First-principles data

| compound | symmetry | theory | remark | enthalpy of formation [eV per atom] | experiment |
|---|---|---|---|---|---|
| Ca-In-Sn-Bi compound CaIn2SnBi2 | Pmc2_1 | OFR2 | doubtful: it includes the strain energy of another functional's geometry | -0.22 | - |
| Ti2Se3 (titanium selenide) | R-3 | DFT-r2SCAN | - | -1.36 | - |
| Ag-Cu compound Ag7Cu3 | P4/mmm | MACE-MPA-0 (machine-learned potential) | - | 0.03 | - |
| SiO2 | P6_222 | DFT (LDA) | doubtful: it includes the strain energy of another functional's geometry | -3.03 | SiO2 (tridymite): formation enthalpy = -217.1 kcal/mol |
| Ga4Al3N7 | Cm | DFT (LDA) | doubtful: it includes the strain energy of another functional's geometry | -1.19 | - |
| V-Mo compound V3Mo4 | I4/mmm | DFT-HSE06 | doubtful: it includes the strain energy of another functional's geometry | -0.15 | - |
| Co2PdPtNi8 | C2/m | DFT-r2SCAN | - | -0.01 | - |
| Mo-Ir compound MoIr2 | I4_1/amd | SCAN+rVV10 | doubtful: it includes the strain energy of another functional's geometry | -0.34 | - |
| La2AgAs2S | C2/m | DFT-PBEsol | - | -1.25 | - |
| PtAgBi2 | P-3m1 | DFT-r2SCAN | - | -0.14 | - |
| ordered Cu2GeSTe0.5Se1.5 | P1 | rMS-RPBEl | doubtful: it includes the strain energy of another functional's geometry | -0.12 | - |
| V3S4 (vanadium sulfide) | C2/m | DFT-r2SCAN | - | -1.22 | - |
| Y4N2STeSe | Cm | DFT (LDA) | doubtful: it includes the strain energy of another functional's geometry | -2.12 | - |
| RaAgSF | P4/nmm | DFT-r2SCAN | - | -2.21 | - |
| Ta-W-Mo compound TaW2Mo | P4mm | SG4 | doubtful: it includes the strain energy of another functional's geometry | -0.11 | - |
| Ti-Cu-Ga compound Ti3CuGa3 | C2/m | PET-OMat-S (machine-learned potential) | - | -0.35 | - |
| CaPb3Cu4As4F4 | I4mm | DFT-HSE06 | - | -1.08 | - |
| AgZn2TlS4 (silver zinc thallium sulfide) | I-42m | DFT-PBEsol | - | -0.46 | - |
| BiAs5Sb2Se4Te8 | Pm | r2SCAN+D3(BJ) | - | -0.06 | - |
| V-Al compound V2Al3 | P4/m | DFT-PBEsol | - | -0.20 | - |
| Ti-Mo-Al compound Ti3Mo2Al | P4/mmm | DFT-r2SCAN | - | -0.25 | - |
| Hf2ReS3Se2Te | Cm | PET-OMAD-S (machine-learned potential) | doubtful: it includes the strain energy of another functional's geometry | -0.96 | - |
| Co-Pt-Al compound CoPtAl2 | P2_1 | r2SCAN+rVV10 | - | -0.74 | - |
| Y-Ga compound YGa3 | Pm-3m | r2SCAN+rVV10 | doubtful: it includes the strain energy of another functional's geometry | -0.57 | - |
| Ca2AgGaN (calcium silver gallium nitride) | P2_1/m | DFT-HSE06 | doubtful: it includes the strain energy of another functional's geometry | -0.52 | - |
| Pd7SnP2Te2 | I4/mmm | PET-OMat-S (machine-learned potential) | - | -0.46 | - |
| Hf2NbTe6 (hafnium niobium telluride) | C2/m | r2SCAN+rVV10 | - | -0.79 | - |
| BaRu2O6 (barium ruthenium oxide) | P-31m | DFT-HSE06 | - | -1.30 | - |
| WMoSi2C4 | P3m1 | MACE-MPA-0 (machine-learned potential) | - | 0.09 | - |
| Lu4C3 (lutetium carbide) | I-43d | DFT (LDA) | doubtful: it includes the strain energy of another functional's geometry | -0.37 | - |
| Ge2SnSiC6 | Cm | DFT (LDA) | doubtful: it includes the strain energy of another functional's geometry | 0.79 | - |
| TaSbO5 | Pmc2_1 | LAK | doubtful: it includes the strain energy of another functional's geometry | -2.38 | - |